DFT results

We ran vdW-DF2 on tetragonal Cr2Pt9Cu (space group P4/mmm) and found that its density of states within about 0.4 eV of the Fermi level is 1.084 states/eV per atom, its spin polarisation near the Fermi level is 34.08 % and its largest spin moment on one atom is 2.369 μB. When orthorhombic Fe4Co3NiB4 (space group Amm2) is calculated with DFT-PBEsol, the density of states within about 0.4 eV of the Fermi level is 0.943 states/eV per atom, the spin polarisation near the Fermi level is -26.25 % and the largest spin moment on one atom is 1.681 μB. We ran DFT-r2SCAN on tetragonal CoAg6Al (space group P4/mmm) and found that its density of states within about 0.4 eV of the Fermi level is 0.326 states/eV per atom and its largest spin moment on one atom is 1.989 μB. We ran TM on monoclinic MnPdPt2Ni2 (space group P2/m) and found that its density of states within about 0.4 eV of the Fermi level is 1.231 states/eV per atom and its largest spin moment on one atom is 3.637 μB.